| formula | space group | method | electron mobility (μe) in the PD [cm² V⁻¹ s⁻¹] | μh (photodiode) [cm² V⁻¹ s⁻¹] |
|---|---|---|---|---|
| Sn3O4 | P21/c | AMSET (on r2SCAN's bands) | 56.4 | 13.5 |